Sn0.738S0.262O2 (space group P42/mnm), random alloy; HSE06 (remark: The cell didn't keep the structure that is given, since its atoms lie 0.29 Å (rms) from their sites, so its values are those of a distorted form; Its mixing energy is beyond any such alloy's, so the calculation probably failed); computed band gap: 2.27 eV
rhombohedral ordered ZnTe$_{0.25}$Se$_{0.75}$ (space group R3m, rhombohedral), Te antisite on the Zn site (Te$_{\mathrm{Zn}}$), crystallographic site 3a located at 0, 0, 0.49; r2SCAN+rVV10 with HSE06 band edges (remark: further charges may be stable); zero phonon line (hole capture at charge -1): 1.06 eV; relaxation energy (hole capture at charge -1): 0.75 eV; mean phonon energy (hole capture at charge -1): 12 meV; lower bound on the Huang Rhys factor (hole capture at charge -1): 62.6; classical barrier to nonradiative capture (hole capture at charge -1): 0.03 eV
(001)-oriented orthorhombic W$_{11}$MoO$_{36}$ surface (space group Pmmm, orthorhombic), half a layer of O termination above O, W$_2$O$_2$, O, 2 O, WO, 2 O, O, W$_2$O$_2$, O, 2 O, WO, 2 O, O, W$_2$O$_2$, O, 2 O and WO, from the bulk band edges; HSE06; ionization energy: 8.42 eV
Heusler Co2MnSb (space group Fm-3m), (111) surface, ending in half a plane of Mn over Co; r2SCAN; surface energy: 2.11 J/m2
hexagonal YCuAl (space group P-62m, hexagonal), isolated Si solute atom; r2SCAN (remark: it replaces Cu); heat of solution at saturation: -0.04 eV; change of volume: 0.4 Å³ per solute atom
(101)-oriented monoclinic RbUO$_3$Cl surface (space group P2$_1$/m, monoclinic), Cl (out of UCl) termination above O, U (out of UCl) and O; r2SCAN; outer atoms move out from slab middle (Cl): -0.16 Å
monoclinic AgBiO$_2$ (space group P2$_1$/m, monoclinic); r2SCAN+rVV10; exfoliation energy: 27.2 meV/Å²; exfoliation energy: 80 meV/atom; layer ionisation energy: 5.02 eV
monoclinic ordered Hf$_{0.5}$Zr$_{0.5}$O$_2$ (space group Pc, monoclinic), Al–Al defect pair (Al$_{\mathrm{Zr}}$–Al$_{\mathrm{Zr}}$), ordered alloy phase; r2SCAN; metastable transition level above valence band (-1/-2): 0.59 eV
Ba5Sb4 (space group Cmce), N on Sb's site, site 8f at 0 0.11 0.61, in the growth that favours it most; r2SCAN+rVV10 with HSE06 band edges (remark: further charges may be stable); formation energy with Fermi level at valence band top (charge 0): 2.40 eV
KVO3 (space group Pbcm), (100) surface, ending in O over O, V and O, from the bulk band edges; r2SCAN; ionization energy: 8.88 eV
(010)-oriented orthorhombic In$_3$PS$_3$ surface (space group Pmn2$_1$, orthorhombic), InS termination above S, InS and InP; r2SCAN+rVV10; surface energy: 0.71 J/m2
orthorhombic Ti$_3$B$_4$ (space group Immm, orthorhombic), dilute O-on-B substitution (O$_{\mathrm{B}}$); r2SCAN; heat of solution at saturation: 2.67 eV; change of volume: 2.5 Å³ per solute atom